Simulation summary

beta-gallium oxide, Ga-site Mo (MoGa), charge +1, spin 1, on the Ga site with 6 O at a mean 2.00 Å, about C1 symmetry, nucleus: Ga with 6 O at 1.92 to 2.12 Å, 3.12 Å from the atom with the most spin; DD-PBE0 on HSE06 geometries; ⁶⁹Ga quadrupole coupling constant 10.1 MHz; net unpaired spin inside the atomic Voronoi polyhedron 0.008 electrons
α-gallium nitride, Fe-In pair (FeGa–InGa), charge 0, spin 5/2, about Cs symmetry, nucleus: Ga with 4 N at 1.93 to 1.96 Å, 3.22 Å from the atom with the most spin, mean of 2 alike; r2SCAN on HSE06 geometries; ⁶⁹Ga quadrupole coupling constant -3.96 MHz; net unpaired spin inside the atomic Voronoi polyhedron 0.012 electrons